compound & space group & theory & result \\
\hline
Li$_{4}$CrTaO$_{6}$ & C2 & r2SCAN+U & closest Cr–O contact distance 1.99 Å; closest Ta–O contact distance 1.99 Å; closest Li–O contact distance 2.05 Å \\
Ti$_{6}$CN$_{3}$ & P2$_{1}$/m & r²SCAN & partial DOS of Ti 3d states at E$_{F}$ per eV and Ti atom 0.59; partial DOS of C 2p states at E$_{F}$ per eV and C atom 0.073; partial DOS of N 2p states at E$_{F}$ per eV and N atom 0.064 \\